First-principles data

compound; space group; case; functional; result; measured
Pb2CdCl6; P3m1; -; LDA; lowest optical phonon at the zone centre (negative if imaginary) 21.08 cm⁻¹; -
layered lithium niobite; -; -; LDA; lowest optical phonon at the zone centre (negative if imaginary) 77.56 cm⁻¹; -
Hf2S3Se; -; atomically thin sheet, uniaxial strain of +3% in the sheet plane, transverse to the shortest primitive vector; GGA-PBE; lowest optical phonon at the zone centre (negative if imaginary) 49.17 cm⁻¹; -
fluorite-type lutetium dihydride; -; (111) biaxial strain, ε = -1%; GGA-PBE; lowest optical phonon at the zone centre (negative if imaginary) 951.5 cm⁻¹; -
InN; F-43m; -2% uniaxial strain along [111]; GFN1-xTB (tight binding); lowest optical phonon at the zone centre (negative if imaginary) 427.2 cm⁻¹; -
InGaN2; P3m1, no. 156; (10-10) biaxial strain, ε = +1%; PET-OMat-S (machine-learned potential); lowest optical phonon at the zone centre (negative if imaginary) 109.2 cm⁻¹; -
Mo2S3Se; P3m1, no. 156; -; PBE+D3(BJ); lowest optical phonon at the zone centre (negative if imaginary) 23.86 cm⁻¹; -
calcium zirconium trioxide (CaZrO3); P4mm, no. 99; -; GGA-PBE; "lowest optical phonon at the zone centre (negative if imaginary) 71.19 cm⁻¹; mean electronic relative permittivity 4.226; long-wavelength refractive index (mean over directions) 2.056; birefringence (extraordinary less ordinary index) -0.046"; CaZrO3 (orthorhombic perovskite, Pnma): refractive index 2.06 (at 589 nm, greatest principal value)